First-principles data

ordered Hf0.5Zr0.5O2 in Cmmm, orthorhombic, +1.5% biaxial strain parallel to (001); GGA-PBEsol; energy relative to the unstrained cell: 5.885 meV/atom; mean in-plane stress, positive in tension: 5.214 GPa